Q: What does PET-MAD-S 1.6 (machine-learned potential) give for the (001) facet of HfAs (No. 63) (10.9 Å film)?
A: The surface energy σ is 2.02 J m-2.

Task: estimate the MACE-MPA-0 (machine-learned potential) result for the (110) facet of GaAlNP (No. 26) (9.1 Å film).
Answer: surface energy σ 0.69 J m-2

Task: estimate the HSE06 result for the (100) facet of SrIrNiSb₂ (No. 129) (9.1 Å film) (remark: doubtful: it includes the strain energy of another functional's geometry).
Answer: surface energy σ 0.86 J m-2

Q: What does r2SCAN give for the (010) facet of In₄NP₂As (No. 8) (8.0 Å film)?
A: The surface energy σ is 0.59 J m-2.

Q: What does PBEsol give for the (100) surface of Hf2Co2In (P4/mbm) (7.1 Å film)?
A: The surface energy σ is 2.02 J m-2.

Q: What does EAM (force field) give for the (100) facet of TiTaW₄ (No. 65) (8.9 Å film)?
A: The surface energy σ is 2.17 J m-2.

Q: What does optB88-vdW give for the (101) facet of Ta₃W₂Ru (No. 123) (12.1 Å film) (remark: doubtful: it includes the strain energy of another functional's geometry)?
A: The surface energy σ is 3.37 J m-2.

Task: estimate the PBEsol result for the (001) facet of CaO₂ (No. 71) (11.4 Å film).
Answer: surface energy σ 0.75 J m-2

Task: estimate the r2SCAN+D3(BJ) result for the (100) facet of InBi (No. 129) (4.9 Å film) (remark: doubtful: it includes the strain energy of another functional's geometry).
Answer: surface energy σ 0.48 J m-2

Task: estimate the r2SCAN+SOC result for the (100) facet of Ba₂Cu₄Zn₅ (No. 12) (10.2 Å film) (remark: doubtful: it includes the strain energy of another functional's geometry).
Answer: surface energy σ 1.01 J m-2

Q: What does MACE-MPA-0 (machine-learned potential) give for the (101̄0) facet of PdNiGe (No. 189) (5.4 Å film)?
A: The surface energy σ is 1.37 J m-2.

Q: What does rSCAN give for the (112̄0) facet of Pb₅STe₄ (No. 166) (6.7 Å film) (remark: doubtful: it includes the strain energy of another functional's geometry)?
A: The surface energy σ is 0.48 J m-2.

Q: What does HSE06 give for the (101̄0) facet of Mn₅Ir (No. 189) (7.6 Å film) (remark: doubtful: it includes the strain energy of another functional's geometry)?
A: The surface energy σ is 2.96 J m-2.

Q: What does LDA give for the (100) surface of Ti2CoIn (C2/m) (6.2 Å film) (remark: doubtful: it includes the strain energy of another functional's geometry)?
A: The surface energy σ is 1.90 J m-2.

Task: estimate the PBEsol result for the (101) facet of SrSc₂In₃ (No. 123) (13.8 Å film).
Answer: surface energy σ 1.04 J m-2

Task: estimate the PET-OMAD-S (machine-learned potential) result for the (100) facet of Hf₂TaMoSi₂ (No. 31) (7.0 Å film).
Answer: surface energy σ 2.75 J m-2

Q: What does MACE-MPA-0 (machine-learned potential) give for the (001) surface of Pt6AuCu5 (Immm) (11.6 Å film)?
A: The surface energy σ is 1.81 J m-2.

Task: estimate the r2SCAN result for the (100) facet of Pt₄Cu₅ (No. 139) (11.8 Å film).
Answer: surface energy σ 2.00 J m-2

Task: estimate the HSE06 result for the (010) surface of CsBF4 (Pnma) (8.7 Å film).
Answer: surface energy σ 0.14 J m-2

Task: estimate the SG4 result for the (112̄0) facet of RbZnP (No. 187) (10.1 Å film) (remark: doubtful: it includes the strain energy of another functional's geometry).
Answer: surface energy σ 0.44 J m-2

Task: estimate the r2SCAN result for the (010) facet of Na₅InO₄ (No. 59) (15.2 Å film).
Answer: surface energy σ 0.80 J m-2

Task: estimate the SevenNet-l3i5 (machine-learned potential) result for the (010) surface of TiNi5 (Cmmm) (10.5 Å film).
Answer: surface energy σ 1.80 J m-2

Q: What does LDA give for the (010) facet of Ca₂AlBiO₆ (No. 14) (8.4 Å film) (remark: doubtful: it includes the strain energy of another functional's geometry)?
A: The surface energy σ is 1.53 J m-2.

Q: What does PBEsol give for the (101̄0) facet of Mg₂IrAl₃ (No. 194) (13.6 Å film)?
A: The surface energy σ is 1.02 J m-2.

Task: estimate the BEEF-vdW result for the (001) facet of WNiSi (No. 62) (3.5 Å film) (remark: doubtful: it includes the strain energy of another functional's geometry).
Answer: surface energy σ 2.44 J m-2

Task: estimate the SCAN+rVV10 result for the (110) surface of Mg2Zr2Ti (I4/mmm) (8.5 Å film) (remark: doubtful: it includes the strain energy of another functional's geometry).
Answer: surface energy σ 1.58 J m-2

Q: What does SevenNet-l3i5 (machine-learned potential) give for the (112̄0) facet of ScAu₂Zn₂Ga (No. 164) (6.7 Å film)?
A: The surface energy σ is 0.71 J m-2.

Task: estimate the PBEsol result for the (001) facet of FrGaS₂ (No. 15) (10.9 Å film).
Answer: surface energy σ 0.42 J m-2

Task: estimate the mBEEF result for the (112̄0) facet of CaLaPTe (No. 160) (6.5 Å film) (remark: doubtful: it includes the strain energy of another functional's geometry).
Answer: surface energy σ 0.92 J m-2

Q: What does r2SCAN give for the (101) facet of Pd₂AgCu₃ (No. 123) (11.4 Å film)?
A: The surface energy σ is 1.66 J m-2.

Task: estimate the PBEsol result for the (100) facet of FePtNi₂ (No. 119) (5.4 Å film).
Answer: surface energy σ 2.61 J m-2

Q: What does r2SCAN give for the (100) surface of Be2Zn3SSe4 (I-4m2) (7.6 Å film)?
A: The surface energy σ is 0.42 J m-2.